Computed values

Cs2Na2TiTe4 in C222 by HSE06 hybrid DFT (remark: without LO-TO splitting) → ω<sub>max</sub>(Γ) 289 cm⁻¹
CsRbLi<sub>2</sub>Te<sub>2</sub> in P4mm, No. 99, same cell size and shape as CsRbLi<sub>2</sub>Se<sub>2</sub> by r2SCAN meta-GGA (remark: without LO-TO splitting) → ω<sub>max</sub>(Γ) 373 cm⁻¹
La<sub>2</sub>CoSn in R3m, No. 160 by r2SCAN meta-GGA (remark: without LO-TO splitting) → ω<sub>max</sub>(Γ) 182 cm⁻¹
Zn<sub>3</sub>Hg<sub>3</sub>SeTe<sub>5</sub> in Pmm2, No. 25 by DFT (PBEsol) (remark: without LO-TO splitting) → ω<sub>max</sub>(Γ) 186 cm⁻¹
BaMnGa<sub>2</sub>Ge in P4/mmm, No. 123 by MACE-MPA-0 (machine-learned potential) (remark: without LO-TO splitting) → ω<sub>max</sub>(Γ) 273 cm⁻¹
Zn<sub>3</sub>Sn<sub>2</sub>SiP<sub>6</sub> in C2, No. 5 by DFT (PBEsol) (remark: without LO-TO splitting) → ω<sub>max</sub>(Γ) 469 cm⁻¹
KAg2 in Imma by HSE06 hybrid DFT (remark: without LO-TO splitting) → ω<sub>max</sub>(Γ) 131 cm⁻¹
Fe3PdC in Pm-3m by HSE06 hybrid DFT (remark: without LO-TO splitting) → ω<sub>max</sub>(Γ) 734 cm⁻¹